First-principles data

HSE06 hybrid DFT predicts that trigonal Ni1 P2 Si1(112̄0) (#156) (8.6 Å film) has a density of states within about 0.2 eV of the Fermi level of 0.226 states/eV per atom. MS-B86bl predicts that tetragonal Hf4 N4 Sc1 (#87) has a density of states within about 0.2 eV of the Fermi level of 0.335 states/eV per atom. HSE06 hybrid DFT gives orthorhombic Al1 Cu1 Zn2(100) (#59) (4.3 Å film) a density of states within about 0.2 eV of the Fermi level of 0.313 states/eV per atom. r2SCAN meta-GGA gives monoclinic Ag8 Au2 In1(001) (#12) (18.7 Å film) a density of states within about 0.2 eV of the Fermi level of 0.264 states/eV per atom. DFT (PBEsol) gives rhombohedral Au4 Y1 Zn3(101̄0) (#166) (3.8 Å film) (remark: doubtful) a density of states within about 0.2 eV of the Fermi level of 0.455 states/eV per atom. BLYP gives cubic C1 Hf2(001) (#227) (13.8 Å film) a density of states within about 0.2 eV of the Fermi level of 0.449 states/eV per atom. HISS gives trigonal C1 Hf1 Zr1(112̄0) (#156) (4.9 Å film) a density of states within about 0.2 eV of the Fermi level of 0.517 states/eV per atom. HSE06 hybrid DFT gives the (100) surface of SrPdAgSi2 (I-4m2) (8.7 Å film) a density of states within about 0.2 eV of the Fermi level of 0.426 states/eV per atom. r2SCAN+D3(BJ)-ATM predicts that the (101) surface of VPt (P4/mmm) (6.6 Å film) has a density of states within about 0.2 eV of the Fermi level of 1.040 states/eV per atom. HSEsol gives the (10-11) surface of hcp Al (P63/mmc) (15.3 Å film) a density of states within about 0.2 eV of the Fermi level of 0.390 states/eV per atom. r2SCAN+rVV10 gives tetragonal Au1 Mg2 Sn1(110) (#123) (13.8 Å film) a density of states within about 0.2 eV of the Fermi level of 0.326 states/eV per atom. HISS gives orthorhombic Al1 Co2 Zr2 (#71) a density of states within about 0.2 eV of the Fermi level of 0.517 states/eV per atom. r2SCAN meta-GGA predicts that monoclinic Ag2 W3 (#12) has a density of states within about 0.2 eV of the Fermi level of 0.591 states/eV per atom. DFT (PBEsol) predicts that rhombohedral In4 La1 Sc1 Y2(101̄0) (#166) (7.6 Å film) has a density of states within about 0.2 eV of the Fermi level of 0.785 states/eV per atom. rVV10 predicts that tetragonal As1 Ca1 N1 Ni1(100) (#129) (5.5 Å film) has a density of states within about 0.2 eV of the Fermi level of 0.371 states/eV per atom. r2SCAN+SOC gives tetragonal In1 Pd2 Si1 Sr1(100) (#129) (4.3 Å film) (remark: doubtful) a density of states within about 0.2 eV of the Fermi level of 0.369 states/eV per atom. HSE06 hybrid DFT predicts that AuCu4 (I4/mmm) has a density of states within about 0.2 eV of the Fermi level of 0.223 states/eV per atom. r2SCAN meta-GGA gives rhombohedral In3 Se2(101̄1) (#166) (7.0 Å film) a density of states within about 0.2 eV of the Fermi level of 0.475 states/eV per atom. HSEsol gives tetragonal B2 Fe2 Gd1(101) (#139) (10.0 Å film) a density of states within about 0.2 eV of the Fermi level of 0.252 states/eV per atom, a spin polarisation near the Fermi level of 22.84 % and a largest spin moment on one atom of 7.107 μB. r2SCAN meta-GGA predicts that tetragonal Mo5 Ta4 Ti1(110) (#123) (9.0 Å film) has a density of states within about 0.2 eV of the Fermi level of 0.888 states/eV per atom. DFT (PBEsol) predicts that a (010) thin film of Si1 Ta1 W1 (about 9 Å thick ({100} on the underlying tetragonal axes), with Zr for the outermost Ta) has a density of states within about 0.2 eV of the Fermi level of 0.880 states/eV per atom. DFT (PBEsol) gives orthorhombic Ge1 Ti1 V1(001) (#62) (12.0 Å film) a density of states within about 0.2 eV of the Fermi level of 0.888 states/eV per atom. mBEEF predicts that trigonal Ag1 Al5(101̄0) (#164) (5.0 Å film) has a density of states within about 0.2 eV of the Fermi level of 0.426 states/eV per atom. HSE06 hybrid DFT gives monoclinic Ni1 Pt3 Ta1(001) (#15) (8.9 Å film) a density of states within about 0.2 eV of the Fermi level of 0.616 states/eV per atom. DFT (PBEsol) predicts that orthorhombic Al1 Au1(100) (#62) (15.5 Å film) has a density of states within about 0.2 eV of the Fermi level of 0.280 states/eV per atom. HISS gives monoclinic Mg3 Pt7(100) (#12) (20.8 Å film) a density of states within about 0.2 eV of the Fermi level of 0.458 states/eV per atom. HSE06 hybrid DFT predicts that tetragonal Pd1 Si3 Sr1(100) (#107) (10.7 Å film) (remark: doubtful) has a density of states within about 0.2 eV of the Fermi level of 0.297 states/eV per atom. DFT (PBEsol) gives monoclinic Ag2 Al1(010) (#11) (10.4 Å film) (remark: doubtful) a density of states within about 0.2 eV of the Fermi level of 0.265 states/eV per atom. LDA+SOC gives hexagonal As1 Fe3(0001) (#194) (6.3 Å film) a density of states within about 0.2 eV of the Fermi level of 1.036 states/eV per atom, a largest spin moment on one atom of 2.386 μB and a largest orbital moment on one atom, in size of 0.079 μB. HSE06 hybrid DFT gives rhombohedral Rh2 Sr1 Zn1 (#166) a density of states within about 0.2 eV of the Fermi level of 0.400 states/eV per atom and a mean Fermi velocity of 4.670 10⁵ m/s. vdW-DF2 predicts that rhombohedral C2 Nb1 V2 (#166) has a density of states within about 0.2 eV of the Fermi level of 0.526 states/eV per atom. DFT (PBEsol) predicts that the (110) surface of Rh5Zn4Si (P4/mmm) (8.3 Å film) has a density of states within about 0.2 eV of the Fermi level of 0.627 states/eV per atom.